Compound	Functional	Birefringence Δn	Refractive index	measured
paraelectric SbSI	r2SCAN, of the electrons alone, at long wavelengths	0.953	3.009	SbSI (phase not stated): refractive index = 3.2 (single crystal, middle principal value, typical value)